[PET-OMat-S+D3(BJ) (machine-learned potential)] Bi2Te2Se (space group R-3m, rhombohedral), -1% biaxial strain in the (0001) plane: energy relative to the unstrained structure = 1.064 meV atom⁻¹, average in-plane normal stress (+ tensile, − compressive) = -0.493 GPa